| Compound | Symmetry | Case | Method | Remark | Result |
|---|---|---|---|---|---|
| titanium sulfide Ti2S | Pnnm, No. 58 | Ag_i | r²SCAN | with one S atom pushed out of its site | change in cell volume induced by one extra silver atom 29.0 Å³ |
| ordered Cd0.2Zn0.8Te0.8Se0.2 | Imm2, No. 44 | Ag_i | r²SCAN+rVV10 | - | change in cell volume induced by one extra silver atom 21.2 Å³; difference in total cell magnetic moment (with minus without one interstitial Ag atom) 0.00 μB |
| calcium titanium oxide Ca2Ti3O8 | C2/m, No. 12 | Ag_i | r²SCAN | - | change in cell volume induced by one extra silver atom 12.7 Å³; difference in total cell magnetic moment (with minus without one interstitial Ag atom) 0.00 μB |
| gallium bismuth phosphide Ga2BiP | I-42d, No. 122 | Ag_i | r²SCAN+rVV10 | - | change in cell volume induced by one extra silver atom 24.8 Å³; difference in total cell magnetic moment (with minus without one interstitial Ag atom) 0.00 μB |